Computed values

Ti₂VCN₂ (space group C2/m, no. 12), (100) in-plane biaxial strain of -1%
functional: PBEsol
calculated bandgap energy: 0.00 eV

NbW₂Mo (space group C2/m, no. 12), C2/m ordered phase, 67% dissimilar pairs
functional: SCAN
calculated bandgap energy: 0.00 eV

KLaSn₂O₆ (space group P4/mmm, no. 123)
functional: HSE06@PBE
calculated bandgap energy: 3.18 eV

AlGaN₂ (space group P3m1, no. 156)
functional: GW (G0W0@PBE)
calculated bandgap energy: 4.06 eV

Si₂GeO₆ (space group C222, no. 21), (001) in-plane biaxial strain of -1.6%
functional: HSE06@PBE
calculated bandgap energy: 6.56 eV

Ta₃NbGe₄ (space group Pmmm, no. 47)
functional: revTPSS
calculated bandgap energy: 0.00 eV

FePI (space group Pmn2₁, no. 31), lattice fixed to that of FeAsI
functional: PBEsol
calculated bandgap energy: 0.35 eV

Ta₂Mo₃Co₃ (space group Amm2, no. 38), under 9 GPa pressure
functional: r2SCAN
calculated bandgap energy: 0.00 eV